r2SCAN+rVV10 predicts that CdHg₄SeTe₄ in Imm2 has a calculated energy gap of 0.00 eV. r2SCAN-L gives In₃Al₃As₄P₂ in Cm (remark: doubtful: it includes the strain energy of another functional's geometry) a formation energy from the elements of -0.47 eV per atom. WC predicts that In₆PSb₅ in Pmmm has a D(E) averaged from about 0.4 eV below to about 0.4 eV above E_F of 0.520 states/eV per atom. DFT-r2SCAN predicts that V₅CrMn₆ in Immm has a volume of 11.5 Å3/atom.